Simulation summary

compound & case & functional & isotropic hyperfine interaction with the oxygen-17 nucleus [MHz] & oxygen-17 anisotropic hyperfine constant b, defined by A∥ = a + 2b [MHz] & ¹⁷O nuclear quadrupole coupling e²Qq/h [MHz] & spin density integrated over the atom's Voronoi cell [electrons] \\
\hline
α-quartz O$_{2}$Si & gallium–nitrogen complex (GaSi–NO), charge +1, spin 1/2, about C1 symmetry, nucleus: O with 1 Si at 1.60 Å and 1 Ga at 1.77 Å, 2.67 Å from the atom with the most spin & DD-PBE0 on HSE06 geometries & -6.62 & -1.69 & -4.69 & 0.009 \\